DFT results

AuInSe2 (P3m1), lattice parameters set to AuInS2 values by r2SCAN => density of electronic states g(E) within roughly 0.2 eV on either side of the Fermi level 0.153 states/eV per atom, Fermi velocity averaged over the Fermi surface 3.688 10⁵ m/s